Crystal & Space group & Case & Theory & Formation energy from the elements [eV atom⁻¹] \\
\hline
NbVCr4 & F-43m & 1 + 1 superlattice & DFT (PBEsol) & 0.02 \\